Within DFT-PBEsol, tetragonal Ge2Si in I4/mcm is found to have a DOS near E_F (about ±0.2 eV) of 0.410 states/eV per atom.
Within DFT (LDA), triclinic C28H14S2 in P-1 (remark: doubtful: it includes the strain energy of another functional's geometry) is found to have a formation enthalpy of 0.05 eV per atom.
monoclinic Zr2Sn2S7Se in Cm was studied in DFT-r2SCAN, where its volume equals 24.3 Å³/atom.
Within WC, tetragonal NbPdAg in I4mm is found to have a volume of 16.2 Å³/atom.
cubic MnAu2Sn in Fm-3m (+0.75% strain applied along the [111] axis) was studied in MS1, where its magnetic moment per atom equals 1.08 μB per atom.
Within DFT-PBEsol, Co3Ag2Cu2 in Cm (at 5 GPa) is found to have a cell length a of 11.12 Å, a unit-cell edge length b of 2.589 Å, a lattice parameter c of 6.297 Å, a crystallographic density D_x of 10.12 g/cm^3, an average nearest-neighbor distance of 2.473 Å and a minimum distance from Cu to its nearest neighbors of 2.423 Å.
tetragonal MgScAlTe4 in I-4 (under uniaxial strain of +1% in the [110] direction, other dimensions fixed) was studied in DFT-PBEsol, where its conduction-band effective mass equals 0.51 m_0.
Within mBEEF, Mg5Pd4Pt in P4/mmm is found to have a volume of 15.4 Å³/atom.
In the lab, unstrained Si (phase not stated) shows an electron mass of 0.19 m_e (light electrons (smaller of two masses)). Within DFT (LDA), open-framework Si (Si24) in Cmcm (+1.6% uniaxial strain along [001]) (remark: doubtful: the result may have an error that comes from the set-up or the analysis) is found to have a conduction-band effective mass of 0.28 m_0.
tetragonal Ta2Co2AlBi in I-42d was studied in DD-PBE0, where its calculated minimum direct band gap equals 1.122 eV.
trigonal MgZn2O3 in P3m1 (+2.4% strain applied along the [11-20] axis) was studied in DFT-PBEsol, where its energy difference ΔE with respect to the unstrained lattice equals 2.487 meV/atom and its axial stress under uniaxial loading (tensile positive) equals 2.763 GPa.
Within LAK, CIN in Pmmn (at 1.5 GPa) is found to have a hole eff. mass (directional harmonic avg.) of 0.934 m_0.
Within DFT-r2SCAN, trigonal Ga2PSb in P3m1 (25% unlike-species pairs, P3m1 ordering) is found to have a cell length a of 4.087 Å, a lattice parameter c of 13.49 Å, a crystallographic density D_x of 4.971 g/cm^3 and an average nearest-neighbor distance of 2.458 Å.
Within SevenNet-l3i5 (machine-learned potential), trigonal Cd5MgS3Se3 in P3m1 is found to have an elastic tensor component C44 of 13.45 GPa, a Poisson's ratio ν_H in the Hill approximation of 0.357, a polycrystalline P-wave velocity of 3.879 km s⁻¹, a transverse elastic wave velocity in the polycrystal of 1.828 km s⁻¹ and an elastic Debye temperature θ_D of 202.8 K.
Within SevenNet-l3i5+D3(BJ) (machine-learned potential), cubic Cd4Ga6O12S in I-43m is found to have a formation enthalpy of -1.59 eV per atom.
Within DFT-r2SCAN, In7N2PAs4 in Imm2 (at 3 GPa) is found to have a distance from As to its farthest first-shell neighbor of 2.574 Å and a volume strain ε_V of -3.694 %.
Within DFT-r2SCAN, hexagonal Au5In in P-62m is found to have a volume of 18.1 Å³/atom.
tetragonal Sr2TiPt4Ga3 in P-4m2 was studied in SevenNet-l3i5 (machine-learned potential), where its elastic tensor component C44 equals 22.42 GPa, its Poisson's ratio ν_H in the Hill approximation equals 0.413, its polycrystalline P-wave velocity equals 3.503 km s⁻¹, its transverse elastic wave velocity in the polycrystal equals 1.350 km s⁻¹ and its elastic Debye temperature θ_D equals 167.1 K.
Within DFT (LDA), monoclinic ZnAlInS2Te2 in C2 (remark: doubtful) is found to have a hole eff. mass (directional harmonic avg.) of 0.319 m_0.
monoclinic Mo4PtNi in P2/m was studied in DFT-r2SCAN, where its DOS near E_F (about ±0.4 eV) equals 0.769 states/eV per atom.
tetragonal Sr3AlO4F in I4/mcm was studied in SevenNet-l3i5 (machine-learned potential), where its formation enthalpy equals -3.07 eV per atom.
Nb2WTiO8 in Cmmm was studied in DFT-r2SCAN, where its cell length a equals 6.781 Å, its unit-cell edge length b equals 6.882 Å, its lattice parameter c equals 5.823 Å, its crystallographic density D_x equals 6.668 g/cm^3 and its average nearest-neighbor distance equals 1.952 Å.
Within mBJ, rhombohedral Cu3AuS2 in R32 (under uniaxial strain of +4.5% in the [0001] direction, other dimensions fixed) is found to have a calculated minimum direct band gap of 1.684 eV.
monoclinic W2O5 (ditungsten pentoxide) in C2/c (-3% (001) biaxial strain) was studied in DFT-r2SCAN, where its cell length a equals 12.35 Å, its unit-cell edge length b equals 4.696 Å, its lattice parameter c equals 5.611 Å, its crystallographic density D_x equals 9.336 g/cm^3, its average nearest-neighbor distance equals 1.891 Å and its minimum distance from W to its nearest neighbors equals 1.868 Å.
Within MACE-MPA-0 (machine-learned potential), trigonal Zn5HgSe3Te3 in P3m1 (at 0.5 GPa) is found to have a volume of 27.6 Å³/atom.
Within DFT-r2SCAN, MgZnO2 in R-3m is found to have an E − E(Pna21) of -1.57 meV/atom.
AgCuNiSn in Pmmm was studied in DFT-HSE06, where its DOS near E_F (about ±0.2 eV) equals 0.295 states/eV per atom and its mean Fermi velocity ⟨v_F⟩ equals 9.544 10⁵ m/s.
Within DFT-PBEsol, tetragonal Mg2SeS in P-4m2 (-3% strain applied along the [100] axis) is found to have a calculated bandgap of 2.57 eV.
tetragonal RhCo2Pt2Al5 in P4/mmm was studied in DFT-r2SCAN, where its crystallographic density D_x equals 9.527 g/cm^3, its average nearest-neighbor distance equals 2.538 Å, its cell length a equals 2.927 Å, its lattice parameter c equals 15.18 Å and its Pt-site bond length averaged over the 8 nearest neighbours equals 2.657 Å.
monoclinic MgZnS2 in Cc was studied in DFT-r2SCAN, where its calculated bandgap equals 3.32 eV.
Within DFT-PBEsol, CrPd12Zn3 in P4/mmm (remark: without LO-TO splitting) is found to have a highest-frequency Γ mode without LO–TO splitting of 231 cm⁻¹.
tetragonal FeCu7 in I4/mmm was studied in HSEsol, where its calculated bandgap equals 0.00 eV.